compound  space group  theory  result
monoclinic trirutile CrTa2O6  -  r2SCAN+U  abs(C_Q) for Ta 881 MHz; highest Ta NQR frequency 187 MHz
MgHf3N  Cmcm, No. 63  r2SCAN  abs(C_Q) for N 0.451 MHz; highest N NQR frequency 0.344 MHz
C6H20Cl2N4O4S  C2/c, No. 15  r2SCAN+rVV10  abs(C_Q) for Cl 70.2 MHz; highest Cl NQR frequency 35.2 MHz
RbLaCr2O8  P4/nnc, No. 126  r2SCAN  abs(C_Q) for La 35.0 MHz; highest La NQR frequency 7.51 MHz; V_zz at the Cr nucleus -1.13 ×10²¹ V/m²; (V_xx − V_yy)/V_zz at the Cr site 0.00; abs(C_Q) for Cr 4.11 MHz; highest Cr NQR frequency 2.06 MHz
Zn8GaAl6  P-3, No. 147  r2SCAN  abs(C_Q) for Al 4.18 MHz; highest Al NQR frequency 1.18 MHz
Sr2LaBiO6  R-3  r2SCAN  abs(C_Q) for La 56.8 MHz; highest La NQR frequency 12.2 MHz; V_zz at the Bi nucleus -3.71 ×10²¹ V/m²; (V_xx − V_yy)/V_zz at the Bi site 0.00; abs(C_Q) for Bi 37.9 MHz; highest Bi NQR frequency 6.31 MHz
KGdCu2F8  I422, No. 97  r2SCAN+U  abs(C_Q) for Gd 170 MHz; highest Gd NQR frequency 85.2 MHz; V_zz at the Cu nucleus -16.0 ×10²¹ V/m²; (V_xx − V_yy)/V_zz at the Cu site 0.05; abs(C_Q) for Cu 85.2 MHz; highest Cu NQR frequency 42.6 MHz
SrIn8Bi6  R-3  r2SCAN+rVV10  abs(C_Q) for Bi 251 MHz; highest Bi NQR frequency 41.7 MHz
SrCu4Al4  I4/m, No. 87  r2SCAN  abs(C_Q) for Cu 26.4 MHz; highest Cu NQR frequency 13.2 MHz; V_zz at the Al nucleus -1.58 ×10²¹ V/m²; (V_xx − V_yy)/V_zz at the Al site 0.84; abs(C_Q) for Al 5.60 MHz; highest Al NQR frequency 1.52 MHz
Fr2NbNiS4  Fddd, No. 70  r2SCAN+rVV10  abs(C_Q) for S 7.03 MHz; highest S NQR frequency 3.52 MHz
CaGaN  P4/nmm  r2SCAN  abs(C_Q) for Ga 79.6 MHz; highest Ga NQR frequency 39.8 MHz; V_zz at the N nucleus 2.56 ×10²¹ V/m²; (V_xx − V_yy)/V_zz at the N site 0.00; abs(C_Q) for N 1.27 MHz; highest N NQR frequency 0.949 MHz
BaAg3In4  P4/mmm, No. 123  r2SCAN  abs(C_Q) for In 101 MHz; highest In NQR frequency 15.5 MHz
SrCaMg2In4  R-3m, No. 166  r2SCAN  abs(C_Q) for Ca 0.727 MHz; highest Ca NQR frequency 0.156 MHz; V_zz at the Mg nucleus 1.59 ×10²¹ V/m²; (V_xx − V_yy)/V_zz at the Mg site 0.00; abs(C_Q) for Mg 7.63 MHz; highest Mg NQR frequency 2.29 MHz
Ba2Pt6GaAs  R-3m, No. 166  r2SCAN  abs(C_Q) for Ga 46.5 MHz; highest Ga NQR frequency 23.3 MHz; V_zz at the As nucleus -0.27 ×10²¹ V/m²; (V_xx − V_yy)/V_zz at the As site 0.00; abs(C_Q) for As 2.06 MHz; highest As NQR frequency 1.03 MHz
ZrTi2Co  Cmcm, No. 63  r2SCAN  abs(C_Q) for Ti 20.4 MHz; highest Ti NQR frequency 4.34 MHz; V_zz at the Co nucleus -1.90 ×10²¹ V/m²; (V_xx − V_yy)/V_zz at the Co site 0.52; abs(C_Q) for Co 19.2 MHz; highest Co NQR frequency 4.01 MHz
C12H12BIN2O3  P-1, No. 2  r2SCAN+rVV10  abs(C_Q) for I 1750 MHz; highest I NQR frequency 525 MHz